DFT-PBEsol gives the band of the O-H stretch of weakly hydrogen-bonded OH bonded to Si (the 2nd highest in wavenumber of 3 such; one mode per cell) at the reacting site after the step Hf-O-H* + ZrCl4 → Hf-O-ZrCl3* + HCl (earlier: HfCl4 binds at O-H and loses Cl as HCl, then H2O replaces the grafted group's Cl with OH, releasing HCl (three times)) on hydroxylated (101) face of α-cristobalite SiO2 with 4.9 OH nm⁻² present as single silanols (1.6 nm² supercell) (remark: not checked against measurements; the product may have lower forms) an IR intensity per cell with the field normal to the surface of 210 km/mol.